First-principles data

Crystal & Space group & Case & Theory & Remark & Hole conductivity effective mass (directional harmonic mean) [mₑ] \\
\hline
WMoO6 & P4/nmm & at 5 GPa & DFT-PBE & doubtful: the gap is so narrow that the bands may be inverted & 1.563 \\
rock-salt NaF & - & - & GLLB-SC & doubtful & 3.419 \\